Calculated properties

formula & case & functional & remark & final-state energy relative to the isolated neutral passivated site and gas-phase HF [eV] \\
\hline
threefold-coordinated Ge with two Si and one Ge neighbours and an unpaired dangling bond, near SiO2 on relaxed Si0.5Ge0.5(001) & 0.5 Å into the Si0.5Ge0.5 from interface 2, total charge 0, reaction: Ge-H + HF → Ge-F + H2 & HSE06 hybrid DFT & one path at one site in one model; the products have a lower arrangement; not checked against measurements & 0.66 \\